r2SCAN+rVV10 run on Cu (111), bare, reaction MoOF4 → MoOF3* + F*, 0.88 nm² surface unit cell (remark: the saddle may be that of another motion) finished: transition-state Bader charge of the reacting Mo atom = 2.29 e, transition-state Bader charge of the reacting F atom = -0.70 e
optB88-vdW//r2SCAN+rVV10 run on Mo (110), bare, reaction Ru(tmm)(CO)3 → Ru(tmm)(CO)2* + CO* (Ru(tmm)(CO)3 = tricarbonyl(trimethylenemethane)ruthenium) at a full inhibitor layer of 3-hexyne (bound by hexyne → C6H9* + ½ H2; 3.3 per nm²), 1.54 nm² surface unit cell (remark: not checked against measurements; from a constrained structure, not a true saddle) finished: ΔETS (vs. separated reactants) = 1.34 eV, activation energy Ea referenced to the adsorbed state = 1.96 eV, ΔETS = ETS(with inhibitor) − ETS(without inhibitor), best site on each surface = 5.84 eV